Compound & Symmetry & Functional & Shear modulus of elasticity [GPa] & Young's modulus [GPa] & Poisson's ratio (μ) & Density [g/cm³] & Inverse volume compressibility [GPa] & Universal anisotropy factor A_U & experiment \\
\hline
monoclinic FePSe & P2_1/c, No. 14 & r2SCAN meta-GGA & 126 & 293 & 0.17 & 6.31 & 146 & 0.24 & density = 6.2 g/cm³ (arsenopyrite type, 298 K, X-ray density) \\